Calculated properties

Compound; Case; Theory; Remark; ZPE contribution to the reaction energy ΔE [eV]
otherwise clean Ge(001)-2×1; "reaction BCl2* → BCl* + Cl* (decomposition of an adsorbed fragment; the group's Cl moves to a surface Ge atom that is three or more bonds from its site, and its B atom bonds to a surface Ge atom that is bonded to its site) at neighbouring atoms of two dimers in one row (Ge-BCl2 and Ge-Cl), 2.56 nm² cell"; r²SCAN+rVV10; other bonds change too; 0.00